Computed values

chalcopyrite ZnSiAs2 in I-42d, at 1.5 GPa by PBEsol+D3 → volume per atom 20.5 Å3/atom